Computed values

With GGA-PBEsol, we obtain for a (001) slab of cubic RbBH4 [F-43m] (film thickness 13.9 Å) an EA of 0.72 eV. With GGA-PBEsol, we obtain for a (001) slab of SnGeO4 [P2_1/c] (film thickness 10.2 Å) an average nearest-neighbor distance of 1.890 Å, a slab thickness between the outermost nuclei of 9.321 Å and a shortest interatomic distance of 1.790 Å. Calculations on Ga2AlIn9Te3Se9 [P31m] with DFT-LDA (remark: doubtful: it includes the strain energy of another functional's geometry) yield a formation energy referenced to the P3m1 phases of In3GaTeSe3 and In3AlTeSe3 of -0.563 meV per atom. Calculations on Cd6S3SeTe2 [P3m1] with GGA-PBE yield a calculated occupied-unoccupied gap of 0.020 eV. With GGA-PBE, we obtain for Ga substituting for Si in Ge5Si [P3m1] (1 in 4) a substitution energy E_sub of 0.09 eV. With GGA-PBEsol, we obtain for a (11-20) slab of TaN (thickness ~10 Å, Mo replacing the outermost Ta atoms) a density of states within about 0.2 eV of the Fermi energy of 0.456 states/eV per atom. Calculations on Bi substituting for Te in MgTe [Cmc21] (under +1.5% of biaxial strain in the (10-10) plane, 1 in 16) with GGA-PBEsol (remark: doubtful: it includes the strain energy of another functional's geometry) yield a substitution energy E_sub of 2.51 eV. Calculations on a (110) slab of tetragonal WSi2 (film thickness 11.4 Å) with PET-OMAD-S (machine-learned potential) yield a surface energy γ of 2.23 J/m^2. With GGA-PBE, we obtain for a (11-20) slab of L11 CuNi (film thickness 6.3 Å) a surface energy γ of 1.95 J/m^2. With GGA-PBE, we obtain for a (100) slab of Ga2Te5 [I4/m] (film thickness 7.9 Å) an E_vac − E_VBM of 5.13 eV. Calculations on NbTaP2 [Pmm2] with GGA-PBE (remark: doubtful: it includes the strain energy of another functional's geometry) yield a ΔEf of -1.01 eV/atom. Calculations on a (10-10) slab of FeMnTe2 [P-3m1] (film thickness 3.5 Å) with MACE-MPA-0 (machine-learned potential) yield a surface energy γ of 0.39 J/m^2.